compound & system & method & remark & harmonic vibrational frequency [cm^-1] \\
\hline
α-cristobalite SiO2(101) with 4.9 single silanols per nm² & band of the bend of OH bonded to Si (mixed with the Si-O stretch of OH bonded to Si; motion of the slab's own bonds; one mode per cell) at the reacting site after the step O-HfBr3* + H → O-HfBr2* + HBr (earlier: HfBr4 binds at O-H and loses Br as HBr), 1.6 nm² cell & r2SCAN+rVV10 & such values missed their lab check in r2SCAN+rVV10; the product may have lower forms & 924 \\